Simulation summary

With DFT-HSE06, we obtain for the (110) surface of Y2CoZn (Fm-3m) (9.6 Å film) (remark: doubtful: it includes the strain energy of another functional's geometry) a specific surface energy of 1.21 J m-2.

With MACE-MPA-0 (machine-learned potential), we obtain for the (110) Al5Co4Ir surface (P4/mmm, tetragonal) (slab thickness = 4.1 Å) a specific surface energy of 2.15 J m-2.

Calculations on the (101) surface of YScAg4 (P4/mmm) (10.0 Å film) with DFT-PBEsol yield a specific surface energy of 1.54 J m-2.

With DFT-r2SCAN, we obtain for the (001) AlSiP3 surface (Pnma, orthorhombic) (slab thickness = 12.1 Å) a specific surface energy of 0.75 J m-2.

With DFT-HSE06, we obtain for the (11-20) TiZr3As4 surface (P3m1, trigonal) (slab thickness = 3.7 Å) (remark: doubtful: it includes the strain energy of another functional's geometry) a specific surface energy of 1.08 J m-2.

With rev-vdW-DF2, we obtain for the (101) RhIr2 surface (P4/mmm, tetragonal) (slab thickness = 10.5 Å) (remark: doubtful: it includes the strain energy of another functional's geometry) a specific surface energy of 3.08 J m-2.

Calculations on the (001) In4Pd surface (P4/nbm, tetragonal) (slab thickness = 17.4 Å) with CHGNet 0.3.0 (machine-learned potential) yield a specific surface energy of 0.11 J m-2.

With DFT-HSE06, we obtain for the (001) surface of FeCoNi (Pnma) (14.9 Å film) (remark: doubtful: it includes the strain energy of another functional's geometry) a specific surface energy of 1.50 J m-2.

With vdW-DF, we obtain for the (001) surface of Sc5TiIn6 (Immm) (13.3 Å film) (remark: doubtful: it includes the strain energy of another functional's geometry) a specific surface energy of 0.86 J m-2.

Calculations on the (010) YAsS surface (Pnma, orthorhombic) (slab thickness = 3.8 Å) with DFT (LDA) (remark: doubtful: it includes the strain energy of another functional's geometry) yield a specific surface energy of 0.89 J m-2.

Calculations on the (110) SnNiCoZr surface (F-43m, cubic) (slab thickness = 11.0 Å) with MACE-MPA-0 (machine-learned potential) yield a specific surface energy of 1.36 J m-2.

With DFT (LDA), we obtain for the (100) TlSbO4 surface (Cmmm, orthorhombic) (slab thickness = 13.7 Å) (remark: doubtful: it includes the strain energy of another functional's geometry) a specific surface energy of 1.78 J m-2.